crystal  space group  case  method  remark  result
orthorhombic PbSrO3  -  free holes  r2SCAN + SOC  The undoped crystal's own electrons and holes change the coefficient by 10 μV/K or more up to 10¹⁹ per cm³ at 900 K, and the second set's often at heavier doping and lower temperature too. Those values hang on the gap, and on giving electrons and holes the same relaxation time. r2SCAN usually makes a gap too narrow. HSE06 gives these bands a gap of 1.36 eV  Seebeck coefficient (1e+18 cm⁻³ doping, 600 K) 758 μV/K; Seebeck coefficient (1e+19 cm⁻³ doping, 600 K) 560 μV/K; Seebeck coefficient (1e+20 cm⁻³ doping, 600 K) 362 μV/K; Seebeck coefficient (1e+21 cm⁻³ doping, 600 K) 173 μV/K
ZrTl2S3  P2_1/m, monoclinic  conduction-band electrons  HSE06 + SOC  -  peak relaxation-time-normalized power factor at 300 K 15 ×10¹⁰ W/(m K² s); peak relaxation-time-normalized power factor at 600 K 36 ×10¹⁰ W/(m K² s); peak relaxation-time-normalized power factor at 900 K 53 ×10¹⁰ W/(m K² s)
alpha-B  R-3m, rhombohedral  -  r2SCAN + SOC  -  ni at 900 K 6.1e+15 per cm³
ZnBeS2  Pna21  -  r2SCAN  -  powder SHG coefficient 3.66 pm/V; maximum SHG coefficient d for parallel pump and harmonic polarizations 7.83 pm/V; Miller coefficient 0.049 pm/V
Ti3S4  P6_3/m, hexagonal  -  r2SCAN  -  phonon cutoff energy 50 meV
Ni6O7  P-1, triclinic  -  r2SCAN+U  -  net spin moment 0.00 μB/atom
AgC2N2H4S  P-1, triclinic  -  r2SCAN+rVV10  -  specific heat cv at 298 K 0.628 kJ/(kg K)
Rb2Hg7  P-3m1  -  r2SCAN  -  energy below which phonons contribute half of the electrical resistivity at 77 K 2.7 meV
HfBaN2  P4/nmm, tetragonal  -  r2SCAN  -  square root of the per-axis mean-square displacement (MSD) of Ba at 0 K 0.039 Å; square root of the per-axis mean-square displacement (MSD) of Hf at 0 K 0.027 Å; square root of the per-axis mean-square displacement (MSD) of N at 0 K 0.060 Å
Y2Ge2O7  P4_32_12, tetragonal  -  r2SCAN  -  directionally averaged linear thermal expansion coefficient αL at 100 K 1.2 10⁻⁶/K; directionally averaged linear thermal expansion coefficient αL at 200 K 3.0 10⁻⁶/K; directionally averaged linear thermal expansion coefficient αL at 300 K 4.1 10⁻⁶/K; directionally averaged linear thermal expansion coefficient αL at 400 K 4.7 10⁻⁶/K; directionally averaged linear thermal expansion coefficient αL at 500 K 5.1 10⁻⁶/K; directionally averaged linear thermal expansion coefficient αL at 700 K 5.5 10⁻⁶/K
Zr3La4O12  P-1, triclinic  at 300 K  r2SCAN  -  lattice thermal conductivity along the a axis within a single 100 nm grain 3.0 W/m-K; intragrain lattice thermal conductivity along b for a grain size of 100 nm 3.3 W/m-K; phonon thermal conductivity in the c direction inside one 100 nm grain 2.8 W/m-K
LiFeAs2O7  C2  -  r2SCAN+U  -  phonon cut-off frequency ν_max 986 cm-1; highest LO phonon frequency at Γ 986 cm-1; average phonon frequency ⟨ω⟩ 403 cm-1; Debye temperature from the mean phonon frequency 773 K; largest gap in the phonon spectrum 191 cm-1; zero-point energy (ZPE) 74.9 meV per atom
GeSiAsP  P3m1, trigonal  at 300 K  r2SCAN+rVV10  -  lattice thermal conductivity κL in the a direction 62 W/m-K; b-axis lattice thermal conductivity 62 W/m-K; phonon thermal conductivity parallel to c 4.2 W/m-K
La2SrSe4  I-42d, tetragonal  -  r2SCAN+rVV10  -  √⟨u_c²⟩ of Sr at 298 K 0.103 Å; u_rms of Sr perpendicular to c at 298 K 0.092 Å; √⟨u_c²⟩ of La at 298 K 0.085 Å; u_rms of La perpendicular to c at 298 K 0.090 Å; √⟨u_c²⟩ of Se at 298 K 0.091 Å; u_rms of Se perpendicular to c at 298 K 0.092 Å
CuTa2O6  P-1  at 300 K  r2SCAN  -  cubic force at classical thermal amplitudes (% of harmonic) 14; percent 4-phonon contribution to τ⁻¹ of heat-carrying phonons 6; percent of lattice heat conduction due to interband phonon tunneling 3
K2B2Se7  C2/c, monoclinic  at 300 K  r2SCAN+rVV10  -  frequency at which the normalised accumulated lattice thermal conductivity reaches 50% 25 cm-1; frequency at which the normalised accumulated lattice thermal conductivity reaches 90% 90 cm-1
K2SiAs2  Ibam, orthorhombic  at 300 K  r2SCAN+rVV10  -  v_median of heat carriers along the axis of largest κ 2.3 km s⁻¹; median τph (heat carriers, highest-κ direction) 5.5 ps
FeMg10O11  P-1, triclinic  -  r2SCAN+U and HSE06  -  optical permittivity ε_opt 3.12; ionic permittivity 7.10; refractive index n 1.77; double refraction 0.003; below-gap reflectance 0.077; αel 20.4 Å³ per formula unit
B2 AlRu  -  -  r2SCAN  -  closest Ru–Al contact distance 2.58 Å
Gd3BiO7  P-1  -  r2SCAN  -  square root of the per-axis mean-square displacement (MSD) of Gd at 0 K 0.031 Å; square root of the per-axis mean-square displacement (MSD) of Bi at 0 K 0.026 Å; square root of the per-axis mean-square displacement (MSD) of O at 0 K 0.058 Å
GaCoLa3S7  P6_3, hexagonal  -  r2SCAN  -  phonon cut-off frequency ν_max 388 cm-1; highest LO phonon frequency at Γ 388 cm-1; average phonon frequency ⟨ω⟩ 185 cm-1; Debye temperature from the mean phonon frequency 355 K; largest gap in the phonon spectrum 34 cm-1; zero-point energy (ZPE) 34.4 meV per atom
Li2AgSn2  I41/amd  holes  r2SCAN + SOC  The undoped crystal's own electrons and holes change the coefficient by 10 μV/K or more up to 10²¹ per cm³ at 300 K, up to 10²¹ at 600 K and up to 10²¹ at 900 K, and the second set's often at heavier doping and lower temperature too. Those values hang on the overlap, and on giving electrons and holes the same relaxation time. r2SCAN can close a real gap  Seebeck coefficient (1e+18 cm⁻³ doping, 900 K) 14 μV/K; Seebeck coefficient (1e+19 cm⁻³ doping, 900 K) 14 μV/K; Seebeck coefficient (1e+20 cm⁻³ doping, 900 K) 14 μV/K; Seebeck coefficient (1e+21 cm⁻³ doping, 900 K) 13 μV/K
CoLaSeO6  P312, trigonal  -  r2SCAN+U  -  phonon cut-off frequency ν_max 743 cm-1; highest LO phonon frequency at Γ 743 cm-1; average phonon frequency ⟨ω⟩ 410 cm-1; Debye temperature from the mean phonon frequency 787 K; largest gap in the phonon spectrum 51 cm-1; zero-point energy (ZPE) 76.3 meV per atom
K3Ta3O6(BO3)2  P-62m  -  r2SCAN  -  powder SHG coefficient 0.61 pm/V; maximum SHG coefficient d for parallel pump and harmonic polarizations 0.88 pm/V; Miller coefficient 0.026 pm/V